Calculated properties

crystal	symmetry	case	method	remark	cobalt–oxygen distance for the 6 closest oxygen neighbors [Å]	stretching force constant between cobalt and each of its 6 nearest oxygen atoms [eV/Å²]
MgO	Fm-3m	Co on Mg's site, neutral, 3 unpaired electrons	HSE06	its small supercell probably lowers the symmetry	2.12	2.2